DFT results

crystal  system  theory  remark  highest Hirshfeld spin population on one ethylcyclopentadienyl ligand  Hirshfeld spin on the terminal H bound directly to the central Mo
gaseous Mo(EtCp)2H⁺  triplet, cation of: bis(ethylcyclopentadienyl)hydridomolybdenum  ωB97X-D3(BJ)  a ground state's spin is unsure  0.16  0.02